Simulation summary

Calculations on Hf3NbN3 (R3m) with HSEsol yield a V/N of 12.7 Å³ per atom.
With LDA, we obtain for tetragonal ordered Cs₀.₅Rb₀.₅CaP (P4mm) a V/N of 31.2 Å³ per atom.
Calculations on monoclinic BiBrCaS₂ (C2/m) with optB88-vdW yield a V/N of 27.9 Å³ per atom.
Calculations on hexagonal AgGeSb (P6₃mc) with HISS (remark: doubtful: it relaxed to a cell whose proportions differ from the given one's by over 8%) yield a V/N of 24.0 Å³ per atom.
Calculations on tetragonal ordered MgS₀.₂₅Se₀.₇₅ (I4̄2m) with r²SCAN yield a V/N of 25.3 Å³ per atom.
Calculations on tetragonal ordered Sr₀.₅Ca₀.₅O (I4₁/amd) with PBEsol+D3(BJ) yield a V/N of 14.9 Å³ per atom.
With rVV10, we obtain for triclinic Br₂NbTe₂ (P1̄) (+3% biaxial strain in the (001) plane) a V/N of 31.1 Å³ per atom.
With HSE12+SOC, we obtain for tetragonal NNbZr (P4/nmm) a V/N of 14.6 Å³ per atom.
Calculations on Sc2S3 (Fddd) with r²SCAN yield a V/N of 21.4 Å³ per atom.
With PBEsol, we obtain for rhombohedral ordered Mg₀.₅Zn₀.₅Se (R3̄m) (-2.4% biaxial strain in the (10-10) plane) a V/N of 18.8 Å³ per atom.
With r²SCAN, we obtain for cubic AlAuCuHf (F4̄3m) a V/N of 16.3 Å³ per atom.
Calculations on chalcopyrite As₂SiZn (I4̄2d) with r²SCAN yield a V/N of 21.5 Å³ per atom.
Calculations on trigonal Ge₅Si (P3̄m1) with GFN1-xTB (tight binding) yield a V/N of 23.9 Å³ per atom.
With r²SCAN, we obtain for tetragonal CaNa₂Se₄Si (I4̄2m) a V/N of 24.1 Å³ per atom.
Calculations on rhombohedral Al₄Cu (R3̄m) with HISS yield a V/N of 15.1 Å³ per atom.
Calculations on cubic InNb₆Ta (Pm3̄) with r²SCAN yield a V/N of 18.5 Å³ per atom.
Calculations on tetragonal Ag₂AsCuSe₄ (I4̄) with HSE06 yield a V/N of 24.6 Å³ per atom.
With PET-OMat-S (machine-learned potential), we obtain for monoclinic Ag₂AuBrSe₃Te (Cm) a V/N of 29.2 Å³ per atom.
With mBEEF, we obtain for Sr3Zn3BiAs2H3 (R3) a V/N of 20.3 Å³ per atom.
With HISS+SOC, we obtain for HfNiTi2Si4 (Pm) a V/N of 15.0 Å³ per atom.
Calculations on cubic GaGe₃Ni₄ (Im3̄m) with r2SCAN+rVV10 yield a V/N of 12.3 Å³ per atom.
Calculations on AgMn2InTe4 (I-42m) with MS0 yield a V/N of 32.1 Å³ per atom.
With rVV10, we obtain for SiCl4 (I-42m) a V/N of 27.0 Å³ per atom.
With rVV10, we obtain for orthorhombic Cl₂O₂W (Pmc2₁) (-1% biaxial strain in the (100) plane) a V/N of 23.6 Å³ per atom.